r2SCAN+rVV10 with PBEsol's Born charges and ε∞ run on rutile TiO2 with 3 Si for Ti in 8 formula units, one quasi-random cell, stress-free, space group P-1, the ideal rutile cell's axes a ≤ b, single domain at 0 K and fixed strain (remark: this method missed its lab check; functionals give different space groups; undoped rutile TiO2 comes out much too soft) finished: lowest principal static permittivity = 33.0, middle principal static permittivity = 37.7, highest principal static permittivity = 63.8
r2SCAN+rVV10 with PBEsol's Born charges and ε∞ run on perovskite compound BaTiO₃, R3m, relaxed at zero stress, pseudocubic axes a ≤ b ≤ c, monodomain, mechanically clamped response at 0 K (remark: this method missed its lab check; the cell is polar, so this may be a frozen ferroelectric's response) finished: lowest principal static permittivity = 29.2, middle principal static permittivity = 58.3, highest principal static permittivity = 59.2
r2SCAN+rVV10 with PBEsol's Born charges and ε∞ run on rutile TiO₂ with 2 Ti replaced by Sn in a supercell of 8 formula units, one quasi-random cell, stress-free, space group P1, the ideal rutile cell's axes a ≤ b, single domain at 0 K and fixed strain (remark: this method missed its lab check; functionals disagree on how polar it is; the cell is polar, so this may be a frozen ferroelectric's response; undoped rutile TiO2 comes out much too soft) finished: lowest principal static permittivity = 59.8, middle principal static permittivity = 102, highest principal static permittivity = 241
r2SCAN+rVV10 with PBEsol's Born charges and ε∞ run on anatase polymorph of TiO₂ doped substitutionally with 1 Nd (for Ti) and interstitially with 1 H per 8 formula units, stress-free P1 cell, most stable atomic arrangement found, axes from the ideal anatase lattice (a ≤ b), evaluated for a single domain at 0 K with strain clamped (remark: this method missed its lab check; the cell is polar, so this may be a frozen ferroelectric's response) finished: lowest principal static permittivity = 24.4, middle principal static permittivity = 33.9, highest principal static permittivity = 50.7
r2SCAN+rVV10 with PBEsol's Born charges and ε∞ run on anatase TiO2 with 1 Te for Ti in 8 formula units, stress-free, space group Cm, the ideal anatase cell's axes a ≤ b, single domain at 0 K and fixed strain (remark: this method missed its lab check; functionals disagree on whether it's polar; the cell is polar, so this may be a frozen ferroelectric's response) finished: lowest principal static permittivity = 25.1, middle principal static permittivity = 63.1, highest principal static permittivity = 65.5
r2SCAN+rVV10 with PBEsol's Born charges and ε∞ run on perovskite-type SrTiO₃ in which lanthanum replaces 1 of the strontium atoms and aluminum replaces 1 of the titanium atoms in 4 formula units, lowest arrangement found, (001) film clamped to the lattice of SrMoO3, space group P1, pseudocubic axes a ≤ b, single domain at 0 K and fixed strain (remark: this method missed its lab check; for one orientation of the dopants; the cell is polar, so this may be a frozen ferroelectric's response; omits the quantum motion that keeps real SrTiO3 non-polar) finished: lowest principal static permittivity = 47.1, middle principal static permittivity = 110, highest principal static permittivity = 117
r2SCAN+rVV10 with PBEsol's Born charges and ε∞ run on rutile TiO₂ supercell (8 formula units) containing 1 oxygen vacancy and 2 Ga substituting for Ti, coherent (110) epitaxy on RuO₂, most stable of the configurations tested, P1, ideal rutile setting with a ≤ b, single-domain state at 0 K, strain held fixed (remark: this method missed its lab check; for one orientation of the dopants; the cell is polar, so this may be a frozen ferroelectric's response; undoped rutile TiO2 comes out much too soft) finished: lowest principal static permittivity = 58.8, middle principal static permittivity = 75.7, highest principal static permittivity = 95.2
r2SCAN+rVV10 with PBEsol's Born charges and ε∞ run on rutile TiO2 with 1 Al for Ti and 1 interstitial H in 8 formula units, lowest arrangement found, (110) film clamped to the lattice of MoO2, space group P1, the ideal rutile cell's axes a ≤ b, single domain at 0 K and fixed strain (remark: this method missed its lab check; undoped rutile TiO2 comes out much too soft) finished: lowest principal static permittivity = 32.4, middle principal static permittivity = 49.7, highest principal static permittivity = 67.8
DFT-LDA run on anatase TiO₂ supercell of 8 formula units with 1 Ti replaced by Sr and 1 O vacancy, stress-free P1 cell, most stable atomic arrangement found, axes from the ideal anatase lattice (a ≤ b), evaluated for a single domain at 0 K with strain clamped (remark: the same calculation in r2SCAN+rVV10 missed its lab check; the anatase cell is probably only metastable; the anatase cell is partly reconstructed) finished: lowest principal static permittivity = 16.8, middle principal static permittivity = 21.5, highest principal static permittivity = 30.5
DFT-LDA run on rutile TiO₂ supercell (8 formula units) containing 1 oxygen vacancy and 1 Ba substituting for Ti, lowest-energy config. found, zero-stress cell, s.g. Cm, ideal-rutile axes a ≤ b, monodomain, const. strain, 0 K (remark: the same calculation in r2SCAN+rVV10 missed its lab check; the rutile cell is partly reconstructed; undoped rutile TiO2 comes out much too soft) finished: lowest principal static permittivity = 11.5, middle principal static permittivity = 26.1, highest principal static permittivity = 33.8
DFT-LDA run on perovskite compound SrZrO₃, (111) film at 0% biaxial strain, space group Pnma, pseudocubic axes a ≤ b ≤ c, single domain at 0 K and fixed strain (remark: not checked against measurements) finished: lowest principal static permittivity = 31.5, middle principal static permittivity = 34.0, highest principal static permittivity = 35.2
DFT-LDA run on Ruddlesden-Popper Sr2TiO4 with 2 La for Sr and 2 Al for Ti in 4 formula units, lowest arrangement found, stress-free, space group Pmma, the ideal Ruddlesden-Popper cell's axes a ≤ b, single domain at 0 K and fixed strain (remark: the same calculation in r2SCAN+rVV10 missed its lab check) finished: lowest principal static permittivity = 18.8, middle principal static permittivity = 25.3, highest principal static permittivity = 32.3
GGA-PBEsol run on rutile TiO₂ supercell (16 formula units) containing 1 oxygen vacancy and 2 Al substituting for Ti, most stable candidate in the search, +2% biaxially strained (110) layer with Cm symmetry, rutile prototype axes with b ≥ a, monodomain at 0 K with no strain relaxation (remark: the same calculation in r2SCAN+rVV10 missed its lab check; the rutile cell can't hold a distortion that may lower it; for one orientation of the dopants; the cell is polar, so this may be a frozen ferroelectric's response; undoped rutile TiO2 comes out much too soft) finished: lowest principal static permittivity = 51.7, middle principal static permittivity = 144, highest principal static permittivity = 479
GGA-PBEsol run on rutile TiO₂ supercell (8 formula units) containing 1 oxygen vacancy and 2 Al substituting for Ti, -2% biaxially strained (100) film, most stable arrangement identified, space group P1, axes as in ideal rutile, single-domain state at constant strain and 0 K (remark: the same calculation in r2SCAN+rVV10 missed its lab check; undoped rutile TiO2 comes out much too soft) finished: lowest principal static permittivity = 27.2, middle principal static permittivity = 31.0, highest principal static permittivity = 61.0
GGA-PBEsol run on anatase TiO2 with 2 Dy for Ti and 1 O vacancy in 8 formula units, lowest arrangement found, stress-free, space group P1, the ideal anatase cell's axes a ≤ b, single domain at 0 K and fixed strain (remark: the same calculation in r2SCAN+rVV10 missed its lab check; the anatase cell is probably only metastable; the anatase cell is partly reconstructed) finished: lowest principal static permittivity = 16.7, middle principal static permittivity = 21.0, highest principal static permittivity = 27.5
GGA-PBEsol run on rock-salt MgO with 1 Be for Mg in 16 formula units, (111) film clamped to the lattice of TiN, space group Cm, pseudocubic axes a ≤ b ≤ c, single domain at 0 K and fixed strain (remark: the same calculation in r2SCAN+rVV10 missed its lab check; r2SCAN+rVV10 misses the rise in permittivity seen in real (Be,Mg)O films) finished: lowest principal static permittivity = 10.3, middle principal static permittivity = 10.3, highest principal static permittivity = 11.0